## wurtzite AlN, Ru on the Al site, charge -2, spin 3/2, about C3v symmetry, nucleus: N with 3 Al at 1.81 to 1.82 Å and 1 Ru at 2.21 Å, 2.21 Å from the atom with the most spin, mean of 3 alike
r2SCAN on HSE06 geometries results
quadrupole coupling eQVzz/h of ¹⁴N: 0.72 MHz
net spin on the atom (in its Voronoi cell): 0.103 electrons